PBE predicts that Ge₅Si₂Sn (space group No. 160) (at p = 4.5 GPa) has a ΔV/V0 of -6.236 %.

PBE gives CNb₂Si (space group No. 166) (at p = 10 GPa) a ΔV/V0 of -4.708 %.

PBE+D3(BJ) gives Mo₂NbSe₈W (space group No. 156) (at p = 8 GPa) a ΔV/V0 of -10.09 %.

PBEsol predicts that AsMg₂Te₂ (space group No. 194) (at p = 1.5 GPa) has a ΔV/V0 of -3.715 %.